Simulation summary

r2SCAN+U predicts that MoF3 (Pm-3m, #221) has a bulk modulus of 102 GPa.

Boltzmann equation in r2SCAN+rVV10 predicts that ordered BeTe0.5Se0.5 (I-42d, #122) (temperature: 300) has a mean lattice thermal conductivity at 300 K by the Boltzmann equation in r2SCAN of 44.39 W/(m K), a lattice thermal conductivity in r2SCAN with dispersion forces at 300 K in the worst direction of 44.2 W/(m K), a ratio of the best direction's lattice thermal conductivity to the worst's at 300 K by the Boltzmann equation in r2SCAN of 1.01, a mean width of the phonons, as a share of their frequency, at 300 K by the Boltzmann equation in r2SCAN of 0.25 % and a share of the lattice thermal conductivity that is tunnelling between modes at 300 K by the Boltzmann equation in r2SCAN of 0.45 %.

DFT-r2SCAN predicts that the (0001) surface of Ca3GeN3 (R-3) has a surface energy of 1.01 J/m2.

DFT-r2SCAN predicts that the (110) face of ErMgHg2 (Fm-3m, #225) has a work function of 3.94 eV.

DFT-HSE06 predicts that BiMgCdAlTe2 (R3m) has a theoretical band gap of 0.93 eV.

DFT-r2SCAN predicts that InGaS2 (R3m) has a volume of 24.9 Å³/atom.

r2SCAN+rVV10 predicts that the (023) face of Cu2PaTe3 (Cmcm, #63) has a work function of 4.98 eV.

HSE06 with independent particles, at long wavelengths predicts that Li3LuAt6 (C2/m, #12) (wavelength: 193) has a long-wave refractive index by independent particles on HSE06's bands of 2.19 and a long-wave birefringence by independent particles on HSE06's bands of 0.019.

r2SCAN+rVV10 gives Tl2PdAs4Se8 (C2/c, #15) an energy of formation of -0.21 eV/atom.

Boltzmann equation in the hybrid HSE06 predicts that MgMnO2 (R-3m) (temperature: 300, grain: 20) (remark: without scattering by spins) has a mean lattice thermal conductivity at 300 K by the Boltzmann equation in HSE06 of 11.80 W/(m K), a lattice thermal conductivity in its worst direction at 300 K by the Boltzmann equation in HSE06 of 10.89 W/(m K), a ratio of the best direction's lattice thermal conductivity to the worst's at 300 K by the Boltzmann equation in HSE06 of 1.13 and a mean lattice thermal conductivity in HSE06 at 300 K in grains of 20 nm of 5.7 W/(m K).

DFT-r2SCAN predicts that Ag4CdSn (Amm2, #38) has a density of 9.71 g/cm³, an energy above competing phases of 38 meV/atom, a cohesive energy of 2.63 eV/atom and a states at Fermi level of 0.29 per eV per atom.

DFT-HSE06 predicts that RaNbO3 (Pm-3m, #221) has a volume of 14.0 Å³/atom.

DFT-r2SCAN predicts that the (0001) face of YAlSi (P-6m2, #187) has a surface energy of 1.44 J/m2.

r2SCAN+rVV10 gives the (20-1) face of Na2InAlGe4 (Cc, #9) (remark: perhaps lowered by a distortion) a surface energy of 0.84 J/m2.

DFT-HSE06 gives Ge4S5 (Cmcm, #63) a theoretical band gap of 1.81 eV.

DFT-r2SCAN gives the (103) face of Be3Si2O7 (P21, #4) an ionization energy of 7.69 eV.

r2SCAN+U gives Gd3BiTi4O14 (P21, #4) (temperature: 300) (remark: without scattering by spins) a lattice thermal conductivity in its best direction at 300 K by the Boltzmann equation in r2SCAN+U of 3.17 W/(m K), a mean lattice thermal conductivity with one isotope of each element at 300 K by the Boltzmann equation in r2SCAN+U of 2.63 W/(m K), a lattice thermal conductivity along a at 300 K by the Boltzmann equation in r2SCAN+U of 3.17 W/(m K), a lattice thermal conductivity along b at 300 K by the Boltzmann equation in r2SCAN+U of 2.76 W/(m K) and a lattice thermal conductivity along c at 300 K by the Boltzmann equation in r2SCAN+U of 1.97 W/(m K).

DFT-r2SCAN predicts that Sb2O3 (P42/nmc, #137) has a density of 5.78 g/cm³ and a cohesive energy of 4.07 eV/atom. As measured, Sb2O3 (orthorhombic, Pccn) has a density of 5.7 g/cm³ (approximate). As measured, Sb2O3 (phase not stated) has a cohesive energy of 4.14 eV per atom (heats of formation).

DFT-r2SCAN predicts that AgGaTe2 (I-42d, #122) has a density of 5.85 g/cm³, an energy above competing phases of -42 meV/atom and a cohesive energy of 2.90 eV/atom. When it is measured, the density is 6.05 g/cm³ (chalcopyrite, X-ray) and the cohesive energy is 2.81 eV per atom (mass spectrometry).

r2SCAN, from the Fermi surface gives OsGe2 (C2/m, #12) a mean plasma frequency of 0.77 eV.

DFT-r2SCAN predicts that Fe9AsTe7 (P4mm) has a theoretical least direct gap of 0.34 eV.

DFT-r2SCAN predicts that Ca3GaO (Pm-3m, #221) has a density of 3.15 g/cm³, an energy above competing phases of 14 meV/atom, a cohesive energy of 3.90 eV/atom and a states at Fermi level of 0.31 per eV per atom.

DFT-PBEsol predicts that the (101) face of Hf2ZrMoO (P4/mmm, #123) (remark: perhaps lowered by a distortion) has a surface energy of 2.24 J/m2.

DFT-r2SCAN predicts that Ni3Be2Si (P-3m1, #164) has an energy of formation of -0.50 eV/atom.

DFT-r2SCAN gives Ba2SiSb4 (Cm) a bulk modulus of 38 GPa.

DFT-r2SCAN predicts that YSc2Al9 (Cmmm, #65) has a density of 3.29 g/cm³, an energy above competing phases of 18 meV/atom, a cohesive energy of 4.17 eV/atom and a states at Fermi level of 0.29 per eV per atom.

DFT-HSE06 gives Pb3WO6 (R3, #146) a volume of 16.6 Å³/atom.

DFT-r2SCAN gives half-Heusler ScNiBi (F-43m, #216) a density of 8.67 g/cm³, an energy above competing phases of -136 meV/atom and a cohesive energy of 4.36 eV/atom.

DFT-r2SCAN predicts that the (120) surface of Li5SiSb4 (P4/m) has a surface energy of 0.35 J/m2.

r2SCAN, from the optical spectrum gives orthorhombic CaNbO3 a plasma energy of the free electrons of 4.05 eV.

DFT-r2SCAN predicts that the (103) face of MgSb2Se2S2 (Pnma, #62) has a surface energy of 0.26 J/m2.

DFT-r2SCAN predicts that MoSiC2 (R3m) has a net moment of 0.00 μB/atom.